DFT results

SiGeS2Se2 [Imma, No. 74] was studied in rev-vdW-DF2, where its electron effective mass equals 0.29 m_e.

Within DFT-PBEsol, In5GaAs2Sb4 [C2, No. 5] ((001) in-plane biaxial strain of +1.5%) is found to have a calculated band gap of 0.00 eV.

Ta4Ni3 [P6/mmm, No. 191] was studied in DFT (LDA), where its density of states within about 0.2 eV of the Fermi level equals 0.919 states/eV per atom.

K2MoO2S2 [C2/c, No. 15] was studied in DFT-r2SCAN, where its volume equals 23.4 Å³/atom.

Within DFT-r2SCAN, BaRhCu2 [R3m, No. 160] is found to have a resistivity times mean free path, ρλ (in the basal plane) of 11.58 10⁻¹⁶ Ω m² and a resistivity times mean free path, ρλ (along c) of 57.93 10⁻¹⁶ Ω m².

KNaIn2Br4 [P2/m, No. 10] was studied in DFT-PBEsol, where its formation energy equals -1.20 eV/atom.

Within r2SCAN+D3(BJ)-ATM, BiSF [P63mc, No. 186] is found to have a lowest optical phonon at the zone centre (negative if imaginary) of 29.31 cm⁻¹, a mean electronic relative permittivity of 6.669, a long-wavelength refractive index (mean over directions) of 2.582 and a birefringence (extraordinary less ordinary index) of -0.025.

MgCdO2 [I-42d] was studied in TASK, where its hole mass (harmonic mean over directions) equals 1.427 m_e.

Within DFT-HSE06, TaGaAl2 [I4/mmm] is found to have a formation energy of -0.38 eV/atom.

Within DFT-PBEsol, SiGe7O16 [P1, No. 1] is found to have a mean electronic relative permittivity of 3.209 and a long-wavelength refractive index (mean over directions) of 1.791.

Within DFT-r2SCAN, CsRbCdZn2O4 [Cm, No. 8] (remark: without LO-TO splitting) is found to have a highest zone-center phonon of 484 cm-1.

Within DFT-PBEsol, In2Ga3P2Bi3 [R3m, No. 160] is found to have a formation energy of 0.01 eV/atom.